monoclinic HfO₂(1̄11) hydroxylated to 2.3 bridged and 2.3 terminal OH groups/nm², C atom (bonded to N and 2 C; C-N 1.35 Å, C-C 1.40 to 1.41 Å) of intact adsorbed benzotriazole, coverage 0.76 per nm²; r²SCAN ΔSCF on r²SCAN+rVV10 geometries (remark: its lab check passed, but had no case like this); carbon 1s ionisation energy referred to the adsorbate-free surface's vacuum level after calibration against a single measured line 291.34 eV
dehydrated amorphous SiO₂ with strained, exposed Si sites and 1.4 free OH/nm², C atom (bonded to H and 2 C; one of 5 alike) of intact adsorbed PhSH, coverage 0.69 per nm²; PBEsol ΔSCF on r²SCAN+rVV10 geometries (remark: its lab check passed, but had no case like this; one small patch, and a learned potential made the glass; the surface is metastable, as it has a lower form); carbon 1s ionisation energy referred to the adsorbate-free surface's vacuum level after calibration against a single measured line 290.80 eV
clean (110)-oriented RuAl surface, C atom (bonded to H, 2 C and Ru; one of 3 alike) of intact adsorbed (2,4-dimethylpentadienyl)(ethylcyclopentadienyl)ruthenium, coverage 1.00 per nm²; r²SCAN ΔSCF on r²SCAN+rVV10 geometries (remark: its lab check passed, but had no case like this; partly dissociated, with a bond stretched by over 18%); C 1s core-level binding energy (CLBE, Fermi-level reference, aligned to one measured peak) 284.06 eV
Si(100)-(2×1), with one OH and one H on each dimer, and every OH on the same side of the row, C atom (in CH3; bonded to 3 H, and to Si of the surface) of reacted AlMe3 (split into C2H7AlO (with OH from the slab, on O) and CH3 (on Si)), coverage 0.85 per nm²; PBEsol ΔSCF on r²SCAN+rVV10 geometries (remark: its lab check passed, but had no case like this; other products may be lower); carbon 1s ionisation energy referred to the adsorbate-free surface's vacuum level after calibration against a single measured line 288.37 eV